At the PBEsol level, a single W adatom on Os(0001) (remark: the same calculation in r2SCAN+rVV10 missed its lab check on barriers) shows a hopping diffusion barrier in the easiest direction of 0.702 eV.
According to r2SCAN, interstitial O near the interface of SiO2 on the polar faces of 4H-SiC (model 3) (2.8 Å into the amorphous SiO2 from interface 1, the Si face, (0001), of 4H-SiC against SiO2, bonded to 2 Si at charge 0, bonded to 2 Si at charge -2) (remark: one site in one model; the defect moves or rebonds away from this site; the same calculation in HSE06 missed its lab check) has an effective correlation energy U (charge -1) of 0.73 eV.
At the HISS level, a Si vacancy near the Al<sub>2</sub>O<sub>3</sub>/4H-SiC(0001) interface (in 4H-SiC, 4.0 Å from C-face Al<sub>2</sub>O<sub>3</sub>/4H-SiC(000-1) interface 2, site coordinated by 4 C) (remark: one site in one model; the defect moves or rebonds away from this site; includes a wider rearrangement of the stack; involves a charge that breaks a bond of the interface's own; the same calculation in HSE06 missed its lab check) shows an effective correlation energy U (charge +1) of 0.29 eV.
At the HSE06 on r²SCAN geometries level, perfect 60° dislocation with an interstitial Ta at its core, in Si (Fd-3m, no. 227) (Burgers vector 1/2⟨110⟩, line along ⟨110⟩, glide plane (111), core structure: glide set, with a 5/7 ring and its core atoms paired along the line, one defect per 15.4 Å of line) (remark: not checked against measurements) shows a most stable charge state (at the core, Fermi level at mid-gap) of 1 e, a most stable charge state (in the bulk, Fermi level at mid-gap) of 0.00 e, a transition level above the bulk valence band (+2/+1, in the bulk) of 0.38 eV, a transition level above the bulk valence band (+1/0, in the bulk) of 0.55 eV and a transition level above the bulk valence band (0/-1, in the bulk) of 0.98 eV.
At the HSE06 ΔSCF on r²SCAN+rVV10 geometries level, a Sb atom (in C2H6OSSb; bonded to O and S, and to O of the surface) of the adsorbed product of the step O-Sb(OEt)2* + H2S → O-Sb(OEt)(SH)* + EtOH (earlier: Sb(OEt)3 binds at O-H and loses OEt as EtOH) on SiO<sub>2</sub>(101) (α-cristobalite, single SiOH: 4.9 nm⁻²) (surface concentration Γ = 0.61 nm⁻²) (remark: not checked against measurements; the product may have lower forms; less sure, as electrons probably drifted into a level that the hole pulls down) shows a core-level Sb 3d5/2 binding-energy shift (relative to Sb bonded to 3 O in gaseous Sb(OEt)3) of 0.31 eV.
At the LAK on r²SCAN geometries level, an O atom (neighbours In at 2.09 Å (which has 5 O), In at 2.11 Å (6 O), In at 2.17 Å (6 O), In at 2.40 Å (7 O); 3.95 Å from the defect) at interstitial H (charge -1; as H on metal; nearest metals In at 1.8 Å, In at 1.9 Å, Zn at 2.2 Å, Zn at 3.5 Å and In at 3.5 Å) in amorphous In-Zn oxide (In:Zn = 5:1) (remark: such values missed their lab check; a learned potential made the glass; usually not the lowest form at this charge) shows a quadrupole coupling C_Q of ¹⁷O of 3.20 MHz and a field-gradient asymmetry η of 0.47.
According to r2SCAN, a Zn atom (bonded to 4 O; 3.49 Å from the defect) at interstitial H (charge -1; as H on metal; nearest metals Zn at 1.6 Å, Zn at 1.8 Å, Ga at 2.5 Å, Zn at 3.1 Å and In at 3.2 Å) in amorphous In-Ga-Zn-O (In:Ga:Zn = 1:3:6) (remark: such values missed their lab check; a learned potential made the glass; usually not the lowest form at this charge) has a quadrupole coupling C_Q of ⁶⁷Zn of -14.1 MHz and a field-gradient asymmetry η of 0.67.
According to r2SCAN, an O atom (bonded to 2 Ga and 1 Zn; 3.81 Å from the defect) at interstitial H (charge -1; as a hydroxyl; nearest metals Ga at 2.5 Å, Zn at 2.6 Å, Zn at 2.7 Å, Ga at 2.7 Å and Ga at 3.6 Å) in amorphous Ga-Zn mixed oxide with a molar Ga-to-Zn ratio of 1:1 (remark: not checked against measurements; a learned potential made the glass; metals trap two of the electrons; includes a lasting rearrangement of the glass; without the cell's charged background, about 0.2 eV higher per unit of positive charge; with the core hole its sign may differ) has an initial-state O 1s binding-energy shift (relative to its element's mean in the defect-free film) of -0.28 eV and an initial-state O 1s binding-energy shift (relative to the same atom without the defect) of -0.46 eV.
At the rev-vdW-DF2 level, the formation of Al(CH<sub>3</sub>)<sub>2</sub>* and Cl* from Al(CH<sub>3</sub>)<sub>2</sub>Cl* on the Al/Ni-terminated NiAl(110) slab with CH<sub>3</sub> preadsorbed at a surface density of 7.5 nm⁻² (0.94 nm² of surface per periodic cell) (remark: the layer has a lower arrangement that the search missed; the barrier may be far too high, as the path may not begin at the reactant's lowest pose; the layer rearranges into a higher form than its reference, and a lower one may exist) shows a Al-Cl distance in the transition state (breaking bond) of 3.03 Å, a magnitude of the transition state's imaginary frequency (rigid slab) of 42 cm-1, a net Bader charge on the adsorbate in the transition state of -0.21 e and a zero-point correction to the forward barrier of 0.03 eV.
According to DD-PBE0 on HSE06 geometries, Al on Hf's site next to Ti on Hf's site in HfZrO4 (Pc) (polar orthorhombic phase, Hf and Zr in alternate (001) planes, charge 0, spin 1/2, about C1 symmetry, nucleus: Zr with 7 O at 2.05 to 2.34 Å, 3.57 Å from the atom with the most spin) (remark: a lower, rearranged state exists; the isotropic part is numerically unsure by about 3 MHz; the isotropic part lacks core polarization) has an isotropic ⁹¹Zr hyperfine coupling a of 2.36 MHz.
At the HSE06 on r²SCAN geometries level, an O atom (bonded to 1 Ga and 3 Zn; 2.71 Å from the defect) at an O vacancy holding one H (charge +1; as H on metal; the missing O was bonded to 1 Ga and 2 Zn; nearest metals Zn at 1.7 Å, Zn at 1.9 Å, Ga at 2.4 Å, Zn at 2.8 Å and Zn at 2.8 Å) in amorphous Ga-Zn mixed oxide with a molar Ga-to-Zn ratio of 1:5 (remark: such values missed their lab check; a learned potential made the glass) shows a quadrupole coupling C_Q of ¹⁷O of -3.08 MHz.
According to PBEsol, Si diffusion along the Σ7 (321)[-111] symmetric tilt grain boundary in fcc Al (remark: the same calculation in r2SCAN missed its lab check) has an activation energy including any defect formation (along [-111]) of 0.91 eV, an activation energy including any defect formation (along [1-45]) of 0.91 eV, an activation energy in the easiest direction minus the bulk's of -0.36 eV and an activation energy in the easiest direction minus the bulk's, plus the segregation energy of -0.65 eV.
At the DD-RSH-CAM level, a K-for-Mg substitution in Mg1 Se8 Zn7 (F-43m, no. 216) (alloy with an ordered atomic arrangement) (remark: this method missed its lab check) shows a lowest stable charge of -1 e.
According to ωB97M-V/SMD//B3LYP-D4, the oxidation of the Zn–Te bond in the ZnTe cluster model Zn(OH)(H<sub>2</sub>O)<sub>2</sub>-TeH by H<sub>2</sub>O<sub>2</sub> in aqueous solution (3 more waters included explicitly, 1 mol dm⁻³ etchant, oxidation proceeds stepwise) (remark: this method missed its lab check; probably too high, as this functional overestimates saddles with a long O-O bond; includes the metal's uptake of water; the metal may hold too few waters) has a Gibbs energy of the second transition state relative to the separated reactants (Te-O forms, Zn-Te breaks, O-O breaks and H transfer, 25 °C) of 94.7 kJ/mol.
At the r²SCAN+rVV10 level, a surface O atom (bonded to Al, and to Ta of the adsorbate; accepting an H bond from O; 0.3 Å below the adsorbate-free surface's top heavy atom) beside reacted Ta(NtBu)(NEt2)3 (turned into C16H41N4Ta (with H2 from the slab, on O)) on amorphous Al2O3 with 7.2 OH per nm² (coverage 0.45 per nm²) (remark: one small patch, and a learned potential made the glass; the surface is metastable, as it has a lower form; other products may be lower) shows a bond length O-Al of 1.75 Å, a bond length O-Ta (to the adsorbate) of 1.97 Å and a hydrogen-bond length from H to its acceptor (accepted from O) of 2.17 Å.
At the binary-encounter-Bethe (BEB) theory on G0W0 levels//ωB97X-D3(BJ) level, gaseous ClF2 (name: chlorine difluoride) (remark: not checked against measurements) shows a total electron-impact ionization cross section at 200 eV of 4.95 Å², a total electron-impact ionization cross section at 500 eV of 3.18 Å² and a total electron-impact ionization cross section at 1000 eV of 2.00 Å².
At the transition-state theory on PBE0-D3(BJ) level, the gas-phase reaction AlMe2(NiPr2) → AlHMe2 + iPrN=CMe2 (remark: not checked against measurements; the saddle lies below the separated products) shows a log10 of the high-pressure rate constant in s⁻¹ (200 °C) of -0.5 and a log10 of the high-pressure rate constant in s⁻¹ (300 °C) of 1.9.
According to r²SCAN ΔSCF on r²SCAN+rVV10 geometries, a C atom (in C4F5; bonded to 2 F and C; C-F 1.32 to 1.33 Å, C-C 1.34 Å) of reacted hexafluorobutadiene (split into C4F5 (on O) and F (on Hf)) on aminated monoclinic HfO<sub>2</sub>(001) slab with 3.8 NH<sub>2</sub> and 3.8 OH per nm², both in bridge sites (surface concentration Γ = 0.95 nm⁻²) (remark: its lab check passed, but had no case like this; the surface is metastable, as it has a lower form; other products may be lower) has a core-level C 1s binding energy (from the vacuum level of the adsorbate-free surface, calibrated to one measured line) of 293.19 eV.
At the r²SCAN+rVV10//rev-vdW-DF2 level, CHCHNH<sub>2</sub> on (010)-oriented NiSi with a mixed Ni/Si terminating layer (crystal axes chosen so that b < a < c) (remark: the same calculation in rev-vdW-DF2 missed its lab check) shows a formation energy (against CH4(g), NH3(g) and H2(g)) of 1.44 eV.
According to PBEsol, randomly placed Mg atoms on W sites in W (Im-3m) (6.0 per 100 lattice sites) has a typical distance from Mg to the nearest Mg of 3.19 Å, a typical distance from Mg to the nearest W of 2.75 Å and a typical distance from W to the nearest W of 2.69 Å.
According to LAK ΔSCF on r²SCAN geometries, an In atom (neighbours O at 2.10, 2.15, 2.17, 2.20, 2.23 and 2.24 Å; nearest metal Zn at 3.04 Å) in amorphous In-Ga-Zn-O (In:Ga:Zn = 2:1:2) (quenched sample no. 5, free of defects) (remark: not checked against measurements; a learned potential made the glass) has a core-level In 3d binding-energy shift (relative to its element's mean in the defect-free film) of -0.15 eV.
According to r²SCAN+rVV10, Ta/Ru(0001) (single adatom, 3% biaxial tensile strain) has a distance to the nearest Ru atom (at its lowest site) of 2.39 Å, a height above the clean surface's outermost atom (at its lowest site) of 1.71 Å, a Bader charge (at its lowest site) of 0.87 e, a magnitude of its Hirshfeld spin moment (at its lowest site) of 0.01 μB and an energy in the hcp hollow less that in the fcc hollow of -0.471 eV.
According to r2SCAN, an O atom (bonded to 1 Ga and 3 Zn; 3.03 Å from the defect) at an O vacancy with one H 4.0 Å away (charge -1; as H on metal; the missing O was bonded to 1 Ga and 2 Zn; the metals nearest to the vacant site are Zn at 1.4 Å, Zn at 1.7 Å, Ga at 2.1 Å, Ga at 3.1 Å and Zn at 3.2 Å) in amorphous Ga-Zn mixed oxide with a molar Ga-to-Zn ratio of 1:2 (remark: such values missed their lab check; a learned potential made the glass; metals trap two of the electrons, and in HSE06 such forms are almost never as stable as charge +1; the sign means little, as η is near 1) has a quadrupole coupling C_Q of ¹⁷O of 2.10 MHz and a field-gradient asymmetry η of 0.92.
According to optB88-vdW//rev-vdW-DF2, the reaction CoCp(CO)2(g) + 2 SiH2Cl2(g) → CoSi2(s) + 5/2 C2H2(g) + 2 CO(g) + 4 HCl(g) (remark: this method missed its lab check, putting depositions too far uphill) has an electronic reaction energy of 8.59 eV, a reaction free energy with each gas at 1 bar (200 °C) of 4.48 eV, a reaction free energy with each gas at 1 bar (300 °C) of 3.71 eV and a reaction free energy with each gas at 1 bar (400 °C) of 2.93 eV.